Computed values

According to r2SCAN+rVV10, monoclinic C16H20Cl2N4O4 [C2] has a d_NN(H–O) of 0.98 angstrom, a d_NN(H–N) of 1.04 angstrom, a d_NN(C–H) of 1.08 angstrom, a d_NN(C–N) of 1.33 angstrom and a d_NN(H–Cl) of 2.07 angstrom.
According to r2SCAN+rVV10, trigonal Cs3Ag2SrBr9 [P-3m1] has a d_NN(Ag–Br) of 2.69 angstrom, a d_NN(Sr–Br) of 2.94 angstrom and a d_NN(Cs–Br) of 3.87 angstrom.
According to r2SCAN meta-GGA, Sr3Mg4Au4 [Immm] has a density of states at the Fermi level with spin-orbit coupling of 0.46 per eV per atom.
According to r2SCAN meta-GGA, cubic ScPdAuAl [F-43m] has an elastic constant C11 of 159 GPa, an elastic constant C12 of 122 GPa and an elastic constant C44 of 28.8 GPa.
According to r2SCAN+rVV10, orthorhombic SrSbAs [Cmm2] has a L* of 78, a CIE a* of -3, a CIELAB b* of 11 and a colour coordinate C* (CIELAB) of 12.
According to r2SCAN meta-GGA, trigonal Gd3N2S [P-3m1] has an optical reflectivity R at 450 nm of 22 %, an optical reflectivity R at 550 nm of 14 %, an optical reflectivity R at 633 nm of 12 % and an optical reflectivity R at 650 nm of 13 %.
At the r2SCAN+rVV10 level, tetragonal Rb2GeBr5Cl [I4mm] shows an avg. Bader vol. (Rb) of 27.8 Å3, an avg. Bader vol. (Ge) of 10.7 Å3, an avg. Bader vol. (Br) of 35.3 Å3 and an avg. Bader vol. (Cl) of 31.4 Å3.
According to r2SCAN+U, cubic thallium cobaltinitrite (Tl3Co(NO2)6) [Fm-3] has a dE_g/dP of -207 meV/GPa, a calculated band gap volume deformation potential of 5.69 eV, a calculated derivative of the smallest direct gap with respect to ln V of 5.29 eV and a bulk modulus (K) of 27.5 GPa.